Formula, Symmetry, System, Theory, Remark, Result
TiN, Fm-3m, "Mo migration by the vacancy mechanism, on Ti's site, paired with a vacancy of Ti, rich limits set by the pure elements or spontaneous vacancies, ignoring other compounds", r²SCAN, this method missed its lab check; diffusion in real samples may be far faster, "activation energy of diffusion with equilibrium vacancies, Ti-rich 6.31 eV; activation energy of diffusion with equilibrium vacancies, N-rich 4.09 eV"
Si(111) whose top-layer Si atoms each carry one H, -, "etch step Cl(g) → Cl (on the site's own Si), with none of the surface's bonds parted (the first reaction of Cl• near the Si-Si back bond of (*Si)3SiCl), lateral cell area of 1.15 nm²", rev-vdW-DF2//r2SCAN+rVV10, not checked against measurements; its electronic state is in doubt; without the halogen atom's spin-orbit coupling, ΔE_rxn (separated reactants → product) -1.40 eV
bare Co(0001), -, "MoO2Cl2 adsorbed on a full inhibitor layer of butanethiol (bound by BuSH → C4H9S* + ½ H2; 6.1 per nm²), 1.47 nm² cell, gas at 10 Pa", transition-state theory on rev-vdW-DF2//r2SCAN+rVV10, not checked against measurements; with estimated vibrations, "base-10 logarithm of the equilibrium fractional coverage of the intact adsorbate at 400 °C, without reactions -10.0"
bare W(110) slab, -, "reaction HfCl4 → HfCl3* + Cl* at a full inhibitor layer of (dimethylamino)dimethyl(octyl)silane (bound by SiMe2(nOct)(NMe2) → SiC11H26N* + CH3*; 1.3 per nm²), lateral cell area: 1.48 nm²", rev-vdW-DF2//r2SCAN+rVV10, not checked against measurements, reaction energy from the separated reactants to the adsorbed products -1.29 eV
surface reaction SiN(ads) → N(ads) + Si(ads) on Al/Ni-terminated NiAl(110), -, -, RPBE//rev-vdW-DF2, -, activation energy from the adsorbed reactant 1.04 eV
gaseous AsOCl, -, name: chlorooxoarsenic, ωB97M-V//ωB97X-D3(BJ), -, ground state multiplicity M 1
H2* dissociation to 2 H* on Rh(111) pre-covered with 11.9 O atoms/nm², -, simulation cell of 1.01 nm² in the surface plane, rev-vdW-DF2, this method missed its lab check on clean surfaces' barriers, activation energy from the adsorbed reactant 0.19 eV; reverse activation barrier from the separately adsorbed products 0.32 eV; transition-state energy relative to the gas-phase reactant 0.09 eV; ΔETS relative to the clean surface (gas-phase reference for both) 0.54 eV
"Tl-doped SiGe (F-43m, 7.3×10²⁰ cm⁻³, 3.12% of Si sites substituted)", -, "neutral dopants arranged periodically in an ordered alloy, fixed undoped r2SCAN cell, without spin-orbit interaction", HSE06 on r2SCAN geometries, not checked against measurements, valence band maximum relative to the Fermi level in the undoped crystal with the same hole density and a uniform neutralising background 0.295 eV
hydroxyl-terminated α-Al2O3(0001) at a bridging OH coverage of 15.3 nm⁻², -, "surface O atom (bonded to H and Al, and to Al of the adsorbate; donating 2 H bonds to O; 0.2 Å above the adsorbate-free surface's top heavy atom) beside the adsorbed product of the step O-H* + O-AlMe2* → (O)2AlMe* + CH4 (earlier: AlMe3 monomer binds at O-H and loses Me as CH4), surface coverage 0.73 nm⁻²", HSE06 ΔSCF on r2SCAN+rVV10 geometries, "its lab check passed, but had no case like this; the product may have lower forms", "EB(O 1s) (adsorbate-free surface E_vac = 0, calibrated to one experimental line) 536.22 eV; O 1s binding energy shift relative to the substrate peak 2.06 eV"
amorphous ZrO2/amorphous Al2O3 heterostructure, -, O atom (bonded to 4 Zr at 2.12 to 2.29 Å; 4.4 Å into the amorphous ZrO2 from the interface) in a stack, HSE06 ΔSCF, atoms' shifts narrowly missed their lab check; one small model of the interface, EB − ⟨EB⟩ for O 1s (average taken inside the amorphous ZrO2) 0.31 eV
the product complex of the gas-phase silylation Ru(EtCp)(dmpd) + SiH4 → Ru(EtCp)(SiH3) + Hdmpd, -, "singlet; Hdmpd: 2,4-dimethyl-1,3-pentadiene, dmpd: 2,4-dimethylpentadienyl", PBE0-D3(BJ)//ωB97X-D3(BJ), not checked against measurements, 298 K enthalpy referenced to the isolated reactants -76.7 kJ mol⁻¹
3C-gallium phosphide, -, "sodium interstitial (Na_i), in the lowest-energy configuration along its migration path", HSE, a rival form or path lies close; not checked against measurements, isotropic elastic dipole in charge state +1 with the Fermi level at the VBM (positive for lattice expansion) 8.3 eV
second intermediate (INT2) in Si-N bond cleavage by OH⁻(aq) in silicon nitride represented by the cluster Si(NH2)2F-NH2, -, "3 further explicit waters, etchant at 1 mol/L, associative path; at this point: adduct", B3LYP-D4/C-PCM, -, "Si–N distance to the leaving group 1.728 Å; Si–O bond distance (new bond) 1.663 Å; ∠(new bond, bond to LG) 119 °"
P63mc phase of GaN incorporating 1.2×10²¹ Ge atoms per cm³ in place of 2.78% of its N atoms, -, "periodically doped with neutral impurities, r2SCAN cell parameters from before doping, excluding SOC", TASK on r2SCAN geometries, not checked against measurements, M_tot per dopant 1 μB; Ge magnetic moment 0.27 μB; magnetic moment on the neighbours of Ge 0.15 μB
wurtzite AlN co-doped with Zn (8.33% of cation sites) and V (4.17% of cation sites), -, "relaxed lattice parameters and positions (zero stress), one Al42Zn4V2N48 SQS, no configurational averaging", HSE, this method missed its lab check, theoretical bandgap (counting any defect levels) 2.9 eV
O vacancy in the vicinity of the a-InGaZn4O7/a-HfO2 interface, -, "a-HfO2 side, 0.2 Å from interface 1, local coordination 2 Hf + 1 Zn", HSE, one site in one model; one charge is only metastable; includes a wider rearrangement of the stack; not converged with the cell's size; this method missed its lab check; includes rebonding, "vertical defect level above the valence band edge of amorphous InGaZn4O7, charge state 0 to +1 1.33 eV; structural relaxation energy after vertical charging, q = 0 to q = +1 2.46 eV; configuration-coordinate difference ΔQ between the +1 and 0 charge states 21.5 amu^½ Å"